Simulation summary

## bilayer PtS2 in antiparallel alignment as it slides from the AbC AcB to the AbC BaC configuration, biaxial strain ε = +4%, site order: bottom to top, uppercase = anion
rev-vdW-DF2 results
remark: not checked against measurements; sensitive to the choice of valence shells
Eb: 21.71 meV Å⁻²
potential energy barrier for sliding one layer over the other: 29.14 meV per unit cell
interlayer slip barrier per unit interface area: 2.473 meV Å⁻²
interlayer shear strength: 587 MPa

## C on Si's site with added H near the interface of HfO2/SiO2 on Si0.75Ge0.25(001) strained to Si, 3.1 Å deep in Si0.75Ge0.25, from interface 1 at its top (001) face bordering SiO2
HSE06 results
remark: one site in one model; shallow levels aren't counted
lowest-energy charge state with the Fermi level at the Si0.75Ge0.25 valence band edge: 0.00 e
lowest-energy charge state with the Fermi level at the Si0.75Ge0.25 CBM: -1 e